DFT-PBEsol run on trigonal Fe-Al compound Fe7Al2 [P-3m1] finished: current-weighted electron mean free path at 300 K = 7.4 nm, conductivity spin polarization (σ_maj − σ_min)/(σ_maj + σ_min) = 75 %
r2SCAN+SOC run on orthorhombic ZnSb [Pbca] (remark: The undoped crystal's own electrons and holes change the coefficient by 10 μV/K or more up to 10¹⁹ per cm³ at 600 K and up to 10¹⁹ at 900 K, and the second set's often at heavier doping and lower temperature too. Those values, of which some even have their sign reversed, hang on the gap, and on giving electrons and holes the same relaxation time. r2SCAN usually makes a gap too narrow. HSE06 gives these bands a gap of 0.57 eV) finished: intrinsic conductivity per unit relaxation time (σ/τ) at T = 300 K = 0.0039 ×10¹⁸ per Ω m s, intrinsic conductivity per unit relaxation time (σ/τ) at T = 600 K = 0.29 ×10¹⁸ per Ω m s, intrinsic conductivity per unit relaxation time (σ/τ) at T = 900 K = 1.5 ×10¹⁸ per Ω m s